{"formula": "KH₂MnPO₅", "sg": "No. 31", "xc": "mTASK", "remark": "not the ground state; doubtful", "directionally averaged hole effective mass (harmonic mean) [m_0]": 2.199}
{"formula": "BiAs₃Se₆", "sg": "No. 11", "xc": "DFT (r2SCAN)", "directionally averaged hole effective mass (harmonic mean) [m_0]": 0.524}
{"formula": "Mg₂Si₃O₈", "sg": "No. 12", "xc": "DFT (PBEsol)", "directionally averaged hole effective mass (harmonic mean) [m_0]": 2.887, "G_VRH [GPa]": 82.75, "E_VRH [GPa]": 215.8, "ν_VRH": 0.304, "polycrystalline longitudinal sound velocity [km s⁻¹]": 8.957}
{"formula": "CsRhSe2", "sg": "P-3m1", "xc": "DFT (PBEsol)", "directionally averaged hole effective mass (harmonic mean) [m_0]": 1.134, "G_VRH [GPa]": 30.76, "E_VRH [GPa]": 78.50, "c11 [GPa]": 107.7, "c12 [GPa]": 38.94}
{"formula": "Sn2PtS4Se2", "sg": "Cm", "xc": "r2SCAN+D3(BJ)", "remark": "doubtful", "directionally averaged hole effective mass (harmonic mean) [m_0]": 0.687}
{"formula": "In2Ga4Te3Se3", "sg": "Cm", "case": "sheet, 1 layer", "xc": "r2SCAN+D3(BJ)", "directionally averaged hole effective mass (harmonic mean) [m_0]": 0.536}
{"formula": "Ge₂ZrF₈", "sg": "No. 12", "case": "2D slab, number of layers: 1", "xc": "HISS", "remark": "doubtful", "directionally averaged hole effective mass (harmonic mean) [m_0]": 1.823}
{"formula": "Na₃LuCl₆", "sg": "No. 148", "xc": "BLYP+D3", "directionally averaged hole effective mass (harmonic mean) [m_0]": 1.136}
{"formula": "HfSeH₂", "sg": "No. 166", "xc": "TASK", "directionally averaged hole effective mass (harmonic mean) [m_0]": 0.530}
{"formula": "Ag₂CdSiS₂Se₂", "sg": "No. 42", "xc": "r2SCAN+rVV10", "directionally averaged hole effective mass (harmonic mean) [m_0]": 0.698}
{"formula": "LiAgSb₂O₄", "sg": "No. 6", "xc": "SOGGA", "remark": "doubtful", "directionally averaged hole effective mass (harmonic mean) [m_0]": 3.304}
{"formula": "Bi3GaS3Te2Se", "sg": "Pm", "xc": "r2SCAN+rVV10", "remark": "doubtful", "directionally averaged hole effective mass (harmonic mean) [m_0]": 0.717}
{"formula": "Cs₂ZnSnTeSe₃", "sg": "No. 8", "xc": "DFT (r2SCAN)", "directionally averaged hole effective mass (harmonic mean) [m_0]": 0.636, "G_VRH [GPa]": 11.17, "E_VRH [GPa]": 28.27, "ΔH_mix relative to Cs₂ZnSnTe₄ (I-42m) and Cs₂ZnSnSe₄ (I-42m) [meV atom⁻¹]": 9.185, "ν_VRH": 0.265, "polycrystalline longitudinal sound velocity [km s⁻¹]": 2.670}
{"formula": "CuAsSe2", "sg": "Pnma", "xc": "TASK", "directionally averaged hole effective mass (harmonic mean) [m_0]": 0.366}
{"formula": "Cs₂SiH₆", "sg": "No. 164", "xc": "DFT (r2SCAN)", "directionally averaged hole effective mass (harmonic mean) [m_0]": 1.456}
{"formula": "Sr3AsBi", "sg": "Pmmn", "xc": "r2SCAN-L", "directionally averaged hole effective mass (harmonic mean) [m_0]": 0.881}
{"formula": "Bi4Sb2Se4Te5", "sg": "Cm", "case": "sheet, 1 layer", "xc": "rVV10", "directionally averaged hole effective mass (harmonic mean) [m_0]": 0.567}
{"formula": "Re₂SeTe₃", "sg": "No. 2", "case": "2D slab, number of layers: 1", "xc": "r2SCAN+D3(BJ)", "directionally averaged hole effective mass (harmonic mean) [m_0]": 0.873}
{"formula": "Mg₂Ge₃O₈", "sg": "No. 12", "xc": "DFT (PBEsol)", "directionally averaged hole effective mass (harmonic mean) [m_0]": 2.645}
{"formula": "Ra₄Mg₄Sb₃PH₄", "sg": "No. 156", "xc": "DFT (PBEsol)", "directionally averaged hole effective mass (harmonic mean) [m_0]": 0.642, "ΔH_mix relative to RaMgPH (P3m1) and RaMgSbH (P3m1) [meV atom⁻¹]": 5.316}
{"formula": "SiC₃N₄", "sg": "No. 6", "xc": "DFT (PBEsol)", "directionally averaged hole effective mass (harmonic mean) [m_0]": 0.694, "ΔH_mix relative to CN (Pnnm) and SiN (Pnnm) [meV atom⁻¹]": 226.1}
{"formula": "Hg₂SO₄", "sg": "No. 13", "xc": "mBJ", "directionally averaged hole effective mass (harmonic mean) [m_0]": 0.668}
{"formula": "BaSn₂Te₃", "sg": "No. 164", "xc": "DFT (PBEsol)", "directionally averaged hole effective mass (harmonic mean) [m_0]": 0.183, "G_VRH [GPa]": 23.06, "E_VRH [GPa]": 58.19, "c11 [GPa]": 67.85, "c12 [GPa]": 17.61}
{"formula": "MgCd₄Se₂Te₃", "sg": "No. 8", "xc": "r2SCAN+rVV10", "directionally averaged hole effective mass (harmonic mean) [m_0]": 0.284}
{"formula": "WMoSSe3", "sg": "P2/m", "case": "sheet, 2 layers", "xc": "r2SCAN+D3(BJ)", "directionally averaged hole effective mass (harmonic mean) [m_0]": 1.346}
{"formula": "InSbSe", "sg": "No. 6", "case": "2D slab, 4 monolayers", "xc": "r2SCAN+D3(BJ)", "remark": "doubtful: the gap is so narrow that the bands may be inverted", "directionally averaged hole effective mass (harmonic mean) [m_0]": 1.566}
{"formula": "BaCuAuP₄", "sg": "No. 43", "xc": "DFT (r2SCAN)", "directionally averaged hole effective mass (harmonic mean) [m_0]": 0.316, "ΔH_mix relative to BaAu₂P₄ (Fddd) and BaCu₂P₄ (Fddd) [meV atom⁻¹]": -2.070}
{"formula": "HfO₂", "sg": "No. 60", "xc": "TPSS", "remark": "doubtful", "directionally averaged hole effective mass (harmonic mean) [m_0]": 3.570}
{"formula": "BaSr4Nb4O15", "sg": "P3m1", "xc": "DFT (PBEsol)", "directionally averaged hole effective mass (harmonic mean) [m_0]": 1.423}
{"formula": "Sc2S3", "sg": "P-3m1", "case": "sheet, 1 layer", "xc": "rMS-RPBEl", "remark": "doubtful", "directionally averaged hole effective mass (harmonic mean) [m_0]": 0.380}
{"formula": "Mg6S5Se", "sg": "C2/m", "xc": "r2SCAN+D3(BJ)", "directionally averaged hole effective mass (harmonic mean) [m_0]": 0.510}
{"formula": "CuAlSeS", "sg": "No. 9", "xc": "DFT (PBEsol)", "directionally averaged hole effective mass (harmonic mean) [m_0]": 0.452, "G_VRH [GPa]": 32.23, "E_VRH [GPa]": 85.42, "frequency of the highest optical mode at Γ in the computed cell [1/cm]": 424.7, "ν_VRH": 0.325, "polycrystalline longitudinal sound velocity [km s⁻¹]": 5.397}